| Formula | Space group | Case | Theory | Remark | Result |
|---|---|---|---|---|---|
| 4H-SiC | #186 | complex of vanadium replacing Si and Be replacing Si | DFT-HSE06 | shallow levels aren't counted | upper limit of the stable charge-state range 0 e; most negative stable charge state -2 e |
| CuC2NH2Br | #2 | (1 1 -1)-oriented surface, Cu termination above NH, from the bulk band edges | r²SCAN+rVV10 | - | E_vac − E_CBM 3.98 eV |
| ZnInGaO4 | R3m | interstitial Na, in the growth that favours it most | r²SCAN with HSE06 band edges | - | defect formation energy E^f for a mid-gap Fermi level 0.46 eV |
| SrNi(CN)4·5H2O | #12 | (1 1 -2)-oriented surface, SrN2H2 termination above C2N2H3O2, from the bulk band edges | r²SCAN+rVV10 | - | E_vac − E_CBM 4.13 eV |
| Ba3Fe2O5Te | #123 | (0 0 1)-oriented surface, a half layer of Te termination above Ba | DFT-r2SCAN | - | Te surface-atom displacement along the outward normal, referenced to the slab center -0.35 Å |
| CuGaOS | #14 | point defect S(O), in the growth that favours it most | r²SCAN with HSE06 band edges | - | defect formation energy E^f for a mid-gap Fermi level 0.99 eV |
| CdGaSbSe | #160 | point defect C(Sb) | DD-RSH-CAM | - | (0/-) CTL above the VBM 0.03 eV; (0/-) CTL below the CBM 1.11 eV |
| TaVO5 | #14 | (1 0 -1)-oriented surface, O termination above O, O, V, V, O and TaO3, from the bulk band edges | DFT-HSE06 | - | ionization potential (IP) 9.93 eV |
| Cs2CoF6 | #225 | (1 1 0)-oriented surface, 2 F termination above Cs2CoF2, from the bulk band edges | r²SCAN+U | - | E_vac − E_CBM 5.92 eV |
| CuAl2O4 spinel | - | migration of the O vacancy, ion charge: -2, path: the easiest | r²SCAN on a learned potential's paths | - | Em 0.64 eV |
| Ca4In2O | #141 | neutral point defect V(In), In-rich | DFT-r2SCAN | - | defect formation energy 2.34 eV |
| Sr3P4 | Fdd2 | N on P's site, site 16b at 0.09 0.17 0.99 | r²SCAN+rVV10 with HSE06 band edges | - | 300 K emission peak width (FWHM) for capture of a CBM electron by the +1 charge state 0.36 eV |